Computed values

crystal & system & functional & remark & ¹⁷O quadrupole coupling C_Q (eQV_zz/h) [MHz] \\
\hline
a-InGaZnO4 model prepared by cooling at 3 K/ps & O atom (bonded to 1 In and 2 Ga; 3.08 Å from the defect) at an O vacancy (charge 0; the missing O was bonded to 1 In, 1 Ga and 1 Zn; nearest metals In at 1.7 Å, Zn at 2.0 Å, Ga at 2.1 Å, Zn at 2.8 Å and Ga at 3.1 Å) & HSE06 on r2SCAN geometries & such values missed their lab check; a learned potential made the glass; it may ionize in a larger cell & 4.79 \\